[DFT (LDA)] ZrTiP2Cl2, 2D sheet, +2% biaxial strain in its plane (remark: doubtful): work function φ = 5.85 eV
[DFT (LDA)] Hf4Se3S3Te2, sheet, on the lattice of Pt4Se3S3Te2 (remark: doubtful): work function φ = 5.38 eV
[DFT-PBE] LuNbSe4, 2D sheet, +0.75% uniaxial strain in its plane, at right angles to a shortest lattice vector: work function φ = 5.70 eV
[DFT-PBEsol] WReS3Te, sheet (remark: doubtful): work function φ = 4.38 eV
[MS2] tantalum disulphide, 2D sheet, -2% biaxial strain in its plane: work function φ = 6.00 eV
[DFT-PBEsol] Hf2ZrSnSe8, 2D sheet, -1% biaxial strain in its plane: work function φ = 5.57 eV
[DFT-PBE] Ti2SeTe3, 2D sheet, on the lattice of Mo2SeTe3 (remark: doubtful): work function φ = 4.94 eV
[DFT-HSE06] NaF2, 2D sheet (remark: doubtful: this k-mesh is coarse for a metal): work function φ = 6.29 eV
[DFT-PBE] HfSeTe, 2D sheet: work function φ = 4.75 eV
[DFT-r2SCAN] TaTeSe, 2D sheet, +2.4% uniaxial strain in its plane, at right angles to a shortest lattice vector: work function φ = 5.20 eV
[DFT-PBEsol] ZrTiSe4, 2D sheet: work function φ = 5.36 eV
[DFT-PBE] HfNbS4, 2D sheet, +2% biaxial strain in its plane: work function φ = 5.42 eV
[DFT (LDA)] NbSeTe, 2D sheet, on the lattice of MoSeTe (remark: doubtful): work function φ = 5.46 eV
[WC] MoSnSe4, 2D sheet, on the lattice of VSnSe4: work function φ = 5.14 eV
[WC] chromium antimony trisulfide, 2D sheet, +1.2% biaxial strain in its plane (remark: doubtful): work function φ = 5.04 eV
[DFT-PBEsol] TaWSe4, 2D sheet: work function φ = 5.34 eV